DFT results

bare W(110), MoOCl4 adsorbed on a full inhibitor layer of (dimethylamino)trimethylsilane (bound by SiMe3(NMe2) → SiC5H14N* + ½ H2; 2.0 per nm²), less one molecule per cell,, 1.48 nm² cell; rev-vdW-DF2//r2SCAN+rVV10 (remark: not checked against measurements); adsorption energy for molecular (undissociated) adsorption, negative if favorable: -5.37 eV
amorphous Si3N4 with 4.3×10¹⁴ cm⁻² NH2 and 4.3×10¹⁴ cm⁻² NH, dichlorobis(cyclopentadienyl)hafnium adsorbed on a full inhibitor layer of acetic acid (bound by AcOH + NH2* → C2H3O2* + NH3; 4.3 per nm²), less one molecule per cell,, 1.16 nm² cell; ωB97M-V//r2SCAN+rVV10 (remark: not checked against measurements; one patch of a glass that a learned potential made; the slab has a lower form); adsorption energy for molecular (undissociated) adsorption, negative if favorable: -1.20 eV
a-Al2O3 with a surface OH coverage of 7.2 per nm², H2 adsorbed on a full inhibitor layer of iodoethane (bound by EtI + H* → C2H5* + HI; 4.5 per nm²), 1.11 nm² cell; r2SCAN+rVV10 (remark: this method missed its lab check on layers' densities and losses; one patch of a glass that a learned potential made; the slab has a lower form); adsorption energy for molecular (undissociated) adsorption, negative if favorable: -0.11 eV
pristine TiN(100), MoO2Cl2 adsorbed on a full inhibitor layer of ethanol (bound by EtOH → C2H5O* + ½ H2; 6.7 per nm²), 1.78 nm² cell; r2SCAN+rVV10 (remark: not checked against measurements; its electronic state is in doubt; the adsorbed precursor is ionized, so this holds only at about one per cell); adsorption energy for molecular (undissociated) adsorption, negative if favorable: -0.67 eV
a-HfO2 with a surface OH coverage of 6.7 per nm², (cyclopentadienyl)tris(dimethylamido)hafnium adsorbed on a full inhibitor layer of pyrrole (bound by pyrrole + OH* → C4H4N* + H2O; 3.3 per nm²), less one molecule per cell,, 1.19 nm² cell; HSE06-D3(BJ)//r2SCAN+rVV10 (remark: not checked against measurements; one patch of a glass that a learned potential made); adsorption energy for molecular (undissociated) adsorption, negative if favorable: -1.60 eV
a-SiO2 with a surface OH coverage of 4.1 per nm², tricarbonyl(trimethylenemethane)ruthenium adsorbed on a full inhibitor layer of HCOOH (bound by HCOOH + OH* → CHO2* + H2O; 4.1 per nm²), 1.45 nm² cell; ωB97M-V//r2SCAN+rVV10 (remark: not checked against measurements; one patch of a glass that a learned potential made; the slab has a lower form); adsorption energy for molecular (undissociated) adsorption, negative if favorable: -0.57 eV
bare Ru(0001), tricarbonyl(2,3-dimethylbutadiene)ruthenium adsorbed on a full inhibitor layer of pyridine (bound by pyridine → pyridine*; 2.5 per nm²), 1.57 nm² cell; rev-vdW-DF2//r2SCAN+rVV10 (remark: not checked against measurements; it binds more strongly between the inhibitors); adsorption energy for molecular (undissociated) adsorption, negative if favorable: -0.61 eV
bare Mo(110) slab, Mo(CO)6 adsorbed on a full inhibitor layer of benzenethiol (bound by PhSH → C6H5* + S* + ½ H2; 2.0 per nm²), less one molecule per cell,, 1.54 nm² cell; optB88-vdW//r2SCAN+rVV10 (remark: not checked against measurements; the adsorbed molecule has taken so much charge that it has all but reacted); adsorption energy for molecular (undissociated) adsorption, negative if favorable: -4.28 eV